First-principles data

wurtzite-type AlN with neodymium substituted on 4.17% of the cation sites, zero stress, one Al₄₆Nd₂N₄₈ SQS supercell, coherent switching path through the planar layered-hexagonal structure by PBEsol (remark: not checked against measurements) => polarization switching barrier 211.6 meV per formula unit, reaction energy of polarization switching, E_final − E_initial, without dopant rearrangement 0.0 meV per formula unit, switched charge density along c divided by two (Ps) 130.5 μC/cm2
hydroxylated monoclinic HfO2(001), with 7.6 bridging OH per nm², band of the Hf-Cl stretch of Cl bonded to Hf (one mode per cell) at the reacting site after the step O-H* + O-HfCl3* → (O)2HfCl2* + HCl (earlier: HfCl4 binds at O-H and loses Cl as HCl; one surface proton had also moved), 1.1 nm² cell by PBEsol (remark: such values missed their lab check in r2SCAN+rVV10; the product may have lower forms; less sure, as it couples to atoms that were held) => harmonic frequency 366 1/cm
wurtzite AlN with Sr on 8.33% of the cation sites and Ti on 8.33% of the cation sites, stress-free, one quasi-random Al40Sr4Ti4N48 cell, uniform polarization reversal through the layered hexagonal structure by LDA (remark: the same calculation in r2SCAN+rVV10 missed its lab check; real films switch at far lower fields) => intrinsic coercive field from the maximum slope of the switching path, forward 25.2 MV/cm, intrinsic Ec from the steepest slope of the path (backward) 24.4 MV/cm
α-quartz silica, nearest-neighbor Kᵢ–B_Si pair, minimum-energy configuration at every charge state by DD-r²SCAN (remark: depends on the cell's size; not checked against measurements) => rate of change with pressure of ET − EV for the (+1/0) level -71 meV/GPa, shift per unit pressure of the (+1/0) trap depth measured from the conduction band edge, EC − ET 200 meV/GPa
bare (0001)-oriented β-Si₃N₄ surface, N atom (in C5H16NSi2; bonded to H and 2 Si, and to Si of the surface; donating an H bond to N) of reacted SiMe3(NHSiMe3) (split into C5H16NSi2 (on N and Si) and CH3 (on Si)), coverage 0.67 × 10¹⁴ cm⁻² by r²SCAN ΔSCF on r²SCAN+rVV10 geometries (remark: not checked against measurements; the surface is metastable, as it has a lower form; other products may be lower) => shift in N 1s binding energy relative to N bonded to H and 2 Si in SiMe3(NHSiMe3) gas 1.41 eV, initial-state part of the N 1s shift (relative to N bonded to H and 2 Si in gaseous SiMe3(NHSiMe3)) 2.92 eV, final-state (screening) part of the N 1s shift (relative to N bonded to H and 2 Si in gaseous SiMe3(NHSiMe3)) -1.51 eV
SiH2(NHtBu)2 adsorbed on bare wurtzite ZnO(10-10), coverage 0.54 per nm², reacted: split into SiC8H21N2 (on O and Zn) and H (on Zn), 1 Si-H bond opened by r²SCAN+rVV10 (remark: not checked against measurements; other products may be lower) => adsorption energy with surface reaction, referenced to the gas-phase molecule (exothermic negative) -3.17 eV
protolytic elimination of CH₄ from Sn(CH₃)₂F₂ + HF to form Sn(CH₃)F₃ in the gas phase by ωB97X-D3(BJ) => reacting Sn-C bond length in reactant 1 2.10 Å, Mayer's bond order for the reacting tin-carbon bond in the first-listed reactant 1.07, Sn Hirshfeld charge (first reactant) 0.70 e, length of the reacting H–F bond in the second reactant 0.93 Å, Mayer bond order (MBO) of the reactive H–F bond in the second reactant 0.97
amorphous InGaO_x (In/Ga = 1/2), Ga atom (bonded to 4 O; 3.01 Å from the defect) at interstitial H (charge -1; as H on metal; nearest metals Ga at 1.6 Å, Ga at 2.0 Å, Ga at 2.9 Å, Ga at 3.0 Å and In at 3.1 Å) by r2SCAN (remark: such values missed their lab check; a learned potential made the glass; usually not the lowest form at this charge) => ⁷¹Ga QCC (C_Q) 12.9 MHz, quadrupolar asymmetry parameter ηQ 0.09
gas-phase ligand exchange Sc(Me-amd)Cp2 + SiH3N(CH3)2 → Sc(N(CH3)2)Cp2 + SiH3N(C(CH3)(NCH3))(CH3), Me-amd: N,N'-dimethylacetamidinate by transition-state theory with Eckart tunneling on PBE0-D3(BJ)//ωB97X-D3(BJ) (remark: not checked against measurements) => log10 k_HPL at 100 °C (k in cm³/molecule/s) -28.7, log10 k_HPL at 200 °C (k in cm³/molecule/s) -26.3, log10 k_HPL at 300 °C (k in cm³/molecule/s) -24.8, log10 k_HPL at 400 °C (k in cm³/molecule/s) -23.6
CHCCHCHCHCCH/Rh(100) adsorption system by rev-vdW-DF2 (remark: this method missed its lab check) => E_f (vs. CH₄(g), H₂(g)) 5.18 eV
HfO₂ (polar orthorhombic Pca2₁) doped with Na on 6.25% of the cation sublattice and charge-balanced by vacancies on 4.69% of O sites, zero stress, one Hf₃₀Na₂O₆₁ special quasirandom structure (SQS) by r²SCAN+rVV10 => cell volume normalised by the number of cation sites 33.28 Å^3, mean anion polar displacement (fluorite reference) 0.215 Å
clean Ru(0001), ordered monolayer of the phosphonic acid C12H27O3P (R-PO(OH)2 → RPO3H* + ½ H2, R = dodecyl), areal density 3.17 nm⁻², 1-molecule supercell by rev-vdW-DF2 (remark: this kind of calculation missed its lab check; such changes were mostly too negative) => Φ_coated − Φ_uncoated -2.08 eV
hydroxylated cubic bixbyite In₂O₃(111) with 3.4 bridging OH groups per nm², reaction O-InMe2* + O3 → O-InMe(OOOMe)* (oxidant's insertion; following O-H* + InMe3 → O-InMe2* + CH4; the grafted In is bonded to one O and one OH of the surface), lateral cell area of 1.78 nm² by r²SCAN+rVV10 (remark: not checked against measurements; a barrierless path may exist; one determinant describes ozone poorly; the saddle may be that of another motion; the surface has already gained unpaired spins) => Ea from the adsorbed state 0.16 eV
rhombohedral LAO, nearest-neighbor V_O–Hf_Al pair, charge +1, atom: O with 1 Al at 1.86 Å, 1 Hf at 2.01 Å and 4 La at 2.59 to 2.93 Å, 2.0 Å from the defect by r2SCAN (remark: the vacancy's electrons may be shared out unevenly) => ground-state Bader charge of O -1.45 e, shift in the QTAIM atomic charge of O from its value in the defect-free crystal 0.10 e
tetragonal rutile tin dioxide, Ir_Sn, charge +1, spin 1, about D2h symmetry, nucleus: Sn with 6 O at 2.05 to 2.09 Å, 3.21 Å from the atom with the most spin, mean of 2 alike by HSE06 (remark: the isotropic part lacks core polarization) => a_iso(¹¹⁹Sn) 61.5 MHz, anisotropic ¹¹⁹Sn hyperfine coupling constant b (A∥ = a + 2b) 0.73 MHz
amorphous In-Ga-Zn-O (In:Ga:Zn = 3:2:1), In atom (bonded to 6 O; 3.74 Å from the defect) at an O vacancy with one H 6.8 Å away (charge +1; as H on metal; the missing O was bonded to 2 In, 1 Ga and 1 Zn; the metals nearest to the vacant site are Zn at 1.9 Å, In at 1.9 Å, Ga at 2.3 Å, In at 2.5 Å and In at 3.4 Å) by r2SCAN (remark: not checked against measurements; a learned potential made the glass; includes a lasting rearrangement of the glass; without the cell's charged background, about 0.2 eV higher per unit of positive charge; with the core hole its sign may differ) => In 1s binding energy shift in the initial-state approximation, relative to the In mean in the pristine film 0.05 eV, initial-state In 1s core-level shift (CLS) from the same atom's binding energy in the pristine structure 0.03 eV
OH⁻-induced splitting of Al(OH)F(H₂O)-NHAl(OH)₂(H₂O) (AlN model cluster) at its Al–N bond under aqueous conditions, hydrolysis reaction, 3 additional explicit waters, etchant concentration 1 mol/L by PBE0-D3(BJ)/SMD//B3LYP-D4 (remark: this method missed its lab check; the metal has fewer neighbors than in many solids, so may react far more easily than its film; the metal may hold too few waters; ωB97M-V's barriers on metals are below measured ones; forms with a further bridge, which can be much lower, were left out) => Gibbs free energy barrier at 25 °C (largest rise from the reactants or any preceding minimum) 49.0 kJ/mol, log10 k (Eyring, per bond, k in s⁻¹, 25 °C, 1 M etchant) 4.2
amorphous InGaZnO4 with 6.9 OH per nm², O atom (in C8H19N2OW; bonded to H and W; accepting an H bond from O) of the adsorbed product of the step O-W(NtBu)2(NMe2)* + H2O → O-W(NtBu)2(OH)* + HNMe2 (earlier: W(NtBu)2(NMe2)2 binds at O-H and loses NMe2 as HNMe2), coverage 0.86 per nm² by r²SCAN ΔSCF on r²SCAN+rVV10 geometries (remark: its lab check passed, but had no case like this; one small patch, and a learned potential made the glass; the surface is metastable, as it has a lower form; the product may have lower forms) => O 1s binding energy (referenced to the vacuum level of the adsorbate-free surface, calibrated to one measured line) 536.57 eV, O 1s binding energy shift relative to the substrate peak 2.02 eV, initial-state O 1s chemical shift referenced to the substrate signal 0.97 eV, relaxation contribution to the O 1s chemical shift with respect to the substrate peak 1.05 eV
α-phase AlF₃(11-20), ligand transfer F* + TiCl4 → Cl* + TiFCl3, which hands Cl to a top Al atom (originally bonded to 5 F), A = 1.39 nm² per surface cell by rev-vdW-DF2//r²SCAN+rVV10 (remark: r2SCAN+rVV10 missed its lab check on barriers; a higher saddle may lie on the way; a lower path may exist; a more strongly bound state lies off this path) => largest cumulative energy rise from any state to a later one on the reaction and desorption pathway 1.31 eV
AlN(0001), with three F for every four top Al atoms, surface Al atom (bonded to F and 3 N; 1.7 Å below the adsorbate-free surface's top heavy atom; one of 2 alike) beside intact adsorbed SiCl4, coverage 1.00 per nm² by r²SCAN+rVV10 (remark: the slab has an unscreened polarization field; at best metastable, as a reacted form is lower; a bond of the surface opens) => d(Al–F) 1.65 Å, Al-N bond length (min) 1.89 Å, longest Al–N bond length 1.91 Å
layered hexagonal (held flat) GaN with Ca on 16.7% of the cation sites and Ti on 16.7% of the cation sites, clamped to the wurtzite phase's (0001) plane at +2% biaxial strain, one quasi-random Ga32Ca8Ti8N48 cell by PBEsol (remark: not checked against measurements) => total energy relative to the wurtzite-structure film 261.8 meV per formula unit
SnO2 (P42/mnm) with As on 2.08% of the Sn sites (5.7×10²⁰ cm⁻³), periodic array of neutral dopants, at the undoped r2SCAN lattice, site symmetry mmm by r2SCAN (remark: not checked against measurements) => mean radius R1 of the first coordination shell of As 1.896 Å, smallest first-neighbour distance around arsenic 1.891 Å, longest bond distance from As to its first coordination shell 1.905 Å, As off-centering distance 0.00 Å, mean undoped-host bond length at the substitution site 2.064 Å
bare cubic TaN(100), distorted, reaction BH3 → BH2* + H* (dissociative adsorption), lateral cell area of 1.54 nm² by RPBE//r²SCAN+rVV10 (remark: not checked against measurements; its electronic state is in doubt; the ideal slab's distortion is peculiar to this cell) => binding energy before reaction (negative if bound) -2.11 eV, energy of the product at the best site found, relative to the separated reactants -1.23 eV
hydroxyl-covered monoclinic ZrO₂(-111) with a bridging OH density of 4.5 × 10¹⁴ cm⁻², surface O atom (bonded to H and 3 Zr; donating an H bond to Cl; 0.7 Å below the adsorbate-free surface's top heavy atom) beside intact adsorbed TaCl5, coverage 0.75 × 10¹⁴ cm⁻² by r²SCAN ΔSCF on r²SCAN+rVV10 geometries (remark: its lab check passed, but had no case like this; a bond of the surface opens) => O 1s binding energy (referenced to the vacuum level of the adsorbate-free surface, calibrated to one measured line) 536.63 eV, O 1s binding energy shift relative to the substrate peak 1.97 eV, initial-state O 1s chemical shift referenced to the substrate signal 1.11 eV, relaxation contribution to the O 1s chemical shift with respect to the substrate peak 0.86 eV
hexagonal gallium nitride, nearest-neighbor Hᵢ–Li_Ga pair, charge 0, spin 1/2, about Cs symmetry, nucleus: Ga with 4 N at 1.93 to 1.98 Å and 1 Li at 2.69 Å, 1.98 Å from the atom with the most spin by HSE06 (remark: the isotropic part lacks core polarization) => smallest-magnitude principal value of the ⁶⁹Ga hyperfine tensor -89.0 MHz, middle principal value of A(⁶⁹Ga) by magnitude -96.2 MHz, ⁶⁹Ga principal hyperfine coupling constant (largest in magnitude) -97.6 MHz
rutile titanium dioxide, Rh_Ti, net magnetization 3 μB (q = +2), 2 μB (q = +1) by r²SCAN + one-dimensional multiphonon theory with HSE06 coupling (remark: depends on the cell's size; other routes probably dominate; such values missed their lab check badly, and real capture can be far faster) => direct nonradiative multiphonon electron capture cross section at T = 300 K, initial charge state +2 1.2e-23 cm²
4H-silicon carbide, nearest-neighbor Ti_Si–Cl_C pair, 4H polytype, charge +2, spin 1/2, on the quasi-cubic site of C and the quasi-cubic site of Si, about Cs symmetry, nucleus: C with 4 Si at 1.86 to 1.89 Å, 4.02 Å from the atom with the most spin, mean of 2 alike by r²SCAN on HSE06 geometries (remark: in a test radical the isotropic part was over 25% off the all-electron value) => ¹³C Fermi contact term a 17.5 MHz, dipolar ¹³C hyperfine coupling constant T (A∥ = a_iso + 2T) 1.05 MHz
reaction Ir(acac)(CO)₂* → Ir(CH₃C(O)CC(CH₃)O)(CO)₂* + H* on Ir(111) precovered with 23.0 B per nm², 1.61 nm² cell, acac: acetylacetonate by harmonic transition-state theory on rev-vdW-DF2 (remark: this method missed its lab check on clean surfaces' barriers; the layer has a lower arrangement that the search missed; the search may have missed a lower arrangement of the layer; may be too fast, as any rise to the separated fragments isn't counted) => log10 of the forward rate constant in s⁻¹ at 200 °C -9.6, log10 of the forward rate constant in s⁻¹ at 300 °C -5.5, log10 of the forward rate constant in s⁻¹ at 400 °C -2.5, log10 of the reactive sticking coefficient at 300 °C -3.0
molybdenum (Mo) (#229), Br randomly substituted for Mo, 3.0 for every 100 atomic sites of the perfect crystal by PBEsol => density of states at the Fermi level 0.60 states/(eV atom)
c-silicon, nearest-neighbor Se_Si–Ga_Si pair, charge 0, spin 1/2, about C3v symmetry, nucleus: Si with 4 Si at 2.36 Å, 4.49 Å from the atom with the most spin, mean of 3 alike by r²SCAN on HSE06 geometries (remark: probably depends on the cell's size) => N↑ − N↓ in the atom's Voronoi cell 0.001 electrons
hydroxylated (010) surface of β-Ga₂O₃ with OH densities of 5.8 nm⁻² (terminal) and 5.8 nm⁻² (bridging), O atom (in HO2; bonded to H and O) of the adsorbed product of the step OH* + H2O2 → OOH* + H2O, coverage 0.73 × 10¹⁴ cm⁻² by PBEsol ΔSCF on r²SCAN+rVV10 geometries (remark: not checked against measurements; the product may have lower forms; less sure, as electrons probably drifted into a level that the hole pulls down) => O 1s XPS chemical shift vs. O bonded to both H and O in the free H₂O₂ molecule -2.24 eV
SiHI2 adsorbed on Si-terminated MnP-type RhSi(011) (axes b < a < c) precovered with 12.6 Si per nm², 1.58 nm² cell by r²SCAN+rVV10//rev-vdW-DF2 (remark: the same calculation in rev-vdW-DF2 missed its lab check on clean surfaces; the search may have missed a lower arrangement of the layer) => formation energy w.r.t. HI(g) + SiH₄(g) + H₂(g) -2.57 eV